Simulation summary

DFT (r2SCAN) gives Rh dissolved in titanium monocarbide (TiC) (Fm-3m, #225) (rich limits set by the pure elements or spontaneous vacancies, ignoring other compounds) (remark: this method missed its lab check) an equilibrium activation energy Q for diffusion via C vacancies in the Ti-rich limit, measured from its lowest-energy site of 3.87 eV and an activation energy for C-vacancy-mediated diffusion at equilibrium under C-rich conditions, referenced to the most stable site of 6.27 eV.